crystal, space group, system, functional, E_surf [J/m²]
GeSb2Se2Te2, R-3m, "(10-11) slab, thickness t = 7.1 Å", PBEsol, 0.3